GaBAs<sub>2</sub> (11-20) [No. 156], 11.0 Å film by PBEsol -> surface energy 0.41 J/m2
Cu<sub>2</sub>MoTi<sub>5</sub> (100) [No. 139], 11.1 Å film by PET-MAD-S 1.6 (machine-learned potential) -> surface energy 2.15 J/m2
Hg<sub>2</sub>CdSeTe<sub>2</sub> (100) [No. 36], 6.7 Å film by PET-OMAD-S+D3(BJ) (machine-learned potential) -> surface energy 0.37 J/m2
SnPd<sub>2</sub>Y (10-10) [No. 194], 7.8 Å film by r²SCAN -> surface energy 1.52 J/m2
LaSc2Ga4 [Immm], (010) surface, 8.3 Å film by MACE-MPA-0 (machine-learned potential) -> surface energy 1.20 J/m2
ZnBeTe<sub>2</sub> (110) [No. 122], 6.2 Å film by PBEsol -> surface energy 0.43 J/m2
Ba4Sr4Ca5 [I4/m], (100) surface, 7.4 Å film by PET-OMAD-S (machine-learned potential) -> surface energy 0.31 J/m2
NiAl2 [C2/m], (100) surface, 12.8 Å film by r²SCAN -> surface energy 1.16 J/m2
Zr2PdSi2 [Immm], (100) surface, 5.7 Å film by PBEsol -> surface energy 2.31 J/m2
Ta4WRu [P4/mmm], (110) surface, 9.0 Å film by optB88-vdW (remark: doubtful: it includes the strain energy of another functional's geometry) -> surface energy 2.97 J/m2
Ca2Ge3O8 [C2/m], (110) surface, 10.3 Å film by PBEsol -> surface energy 0.98 J/m2
AgKC<sub>2</sub> (110) [No. 123], 9.0 Å film by r2SCAN+rVV10 -> surface energy 0.25 J/m2
GaCoFe (100) [No. 107], 4.3 Å film by HSE12s (remark: doubtful: it includes the strain energy of another functional's geometry) -> surface energy 1.47 J/m2
AlScY<sub>2</sub>O<sub>6</sub> (010) [No. 14], 8.3 Å film by r²SCAN -> surface energy 1.51 J/m2
NiPt<sub>4</sub>Co<sub>4</sub> (110) [No. 139], 11.2 Å film by PBEsol -> surface energy 2.78 J/m2
Zr3AlN [Cmcm], (110) surface, 6.4 Å film by PET-OMat-S (machine-learned potential) -> surface energy 1.78 J/m2